Computed values

Task: estimate the r2SCAN meta-GGA result for YNbGe (I4/mmm).
Answer: bulk resistivity times mean free path along the axis where the product is largest 50.4 ×10⁻¹⁶ Ω m²

Q: What does r2SCAN meta-GGA give for Fe5Co6Ga (Immm)?
A: The bulk resistivity times mean free path along the axis where the product is largest is 15.3 ×10⁻¹⁶ Ω m² and the degree of transport spin polarisation is 96 %.

Q: What does r2SCAN meta-GGA give for MgNi15Ge4 (P4/mmm)?
A: The bulk resistivity times mean free path along the axis where the product is largest is 46.7 ×10⁻¹⁶ Ω m² and the degree of transport spin polarisation is 25 %.

Task: estimate the r2SCAN meta-GGA result for MoNiGe (Pnma).
Answer: bulk resistivity times mean free path along the axis where the product is largest 49.9 ×10⁻¹⁶ Ω m²

Task: estimate the r2SCAN meta-GGA result for Ba2Rh2Ge (C2/c).
Answer: bulk resistivity times mean free path along the axis where the product is largest 41.5 ×10⁻¹⁶ Ω m²

Task: estimate the r2SCAN meta-GGA result for La2HfPt4Ge3 (P-4m2).
Answer: bulk resistivity times mean free path along the axis where the product is largest 31.2 ×10⁻¹⁶ Ω m²

Q: What does r2SCAN meta-GGA give for BaLaMnS4 (Cmcm)?
A: The bulk resistivity times mean free path along the axis where the product is largest is 259 ×10⁻¹⁶ Ω m² and the degree of transport spin polarisation is 100 %.

Q: What does r2SCAN meta-GGA give for SrPt3Ga4 (P4/mmm)?
A: The bulk resistivity times mean free path along the axis where the product is largest is 21.8 ×10⁻¹⁶ Ω m².

Q: What does r2SCAN meta-GGA give for SmNiP (P63/mmc)?
A: The bulk resistivity times mean free path along the axis where the product is largest is 32.2 ×10⁻¹⁶ Ω m².

Task: estimate the r2SCAN meta-GGA result for La2Ni3RhAs4 (P-4m2).
Answer: bulk resistivity times mean free path along the axis where the product is largest 41.0 ×10⁻¹⁶ Ω m² and degree of transport spin polarisation 46 %

Q: What does r2SCAN meta-GGA give for La5Ni2Au5 (C2/m)?
A: The bulk resistivity times mean free path along the axis where the product is largest is 32.3 ×10⁻¹⁶ Ω m².

Task: estimate the r2SCAN meta-GGA result for ordered CaMg1.5Zn0.5 (P63/mmc).
Answer: bulk resistivity times mean free path along the axis where the product is largest 19.0 ×10⁻¹⁶ Ω m²

Task: estimate the r2SCAN meta-GGA result for WMoCr (I4mm).
Answer: bulk resistivity times mean free path along the axis where the product is largest 11.2 ×10⁻¹⁶ Ω m²

Q: What does r2SCAN+rVV10 give for La4GeBi2 (I-42d)?
A: The bulk resistivity times mean free path along the axis where the product is largest is 61.9 ×10⁻¹⁶ Ω m² and the degree of transport spin polarisation is 28 %.

Task: estimate the r2SCAN meta-GGA result for LaPd4CuSb2 (R-3m).
Answer: bulk resistivity times mean free path along the axis where the product is largest 56.0 ×10⁻¹⁶ Ω m²

Q: What does r2SCAN meta-GGA give for Sc2RhAl8 (P4/mmm)?
A: The bulk resistivity times mean free path along the axis where the product is largest is 26.3 ×10⁻¹⁶ Ω m².

Q: What does r2SCAN meta-GGA give for Zn11GaSn (C2/m)?
A: The bulk resistivity times mean free path along the axis where the product is largest is 12.7 ×10⁻¹⁶ Ω m².

Q: What does r2SCAN meta-GGA give for SrGaF6 (R-3m)?
A: The bulk resistivity times mean free path along the axis where the product is largest is 392 ×10⁻¹⁶ Ω m² and the degree of transport spin polarisation is -100 %.

Task: estimate the r2SCAN meta-GGA result for HoGa3 (P63/mmc).
Answer: bulk resistivity times mean free path along the axis where the product is largest 24.2 ×10⁻¹⁶ Ω m²

Q: What does r2SCAN meta-GGA give for Hf4SiAs (P4/mcc)?
A: The bulk resistivity times mean free path along the axis where the product is largest is 46.4 ×10⁻¹⁶ Ω m².

Task: estimate the r2SCAN meta-GGA result for Y4Mg3Bi (R-3m).
Answer: bulk resistivity times mean free path along the axis where the product is largest 24.7 ×10⁻¹⁶ Ω m²

Q: What does r2SCAN meta-GGA give for Li3In2 (R-3m)?
A: The bulk resistivity times mean free path along the axis where the product is largest is 22.0 ×10⁻¹⁶ Ω m².

Q: What does r2SCAN meta-GGA give for Eu3TcO6 (R-3)?
A: The bulk resistivity times mean free path along the axis where the product is largest is 122 ×10⁻¹⁶ Ω m² and the degree of transport spin polarisation is 100 %.

Q: What does r2SCAN meta-GGA give for YMg2Pd2 (I4/mmm)?
A: The bulk resistivity times mean free path along the axis where the product is largest is 13.9 ×10⁻¹⁶ Ω m².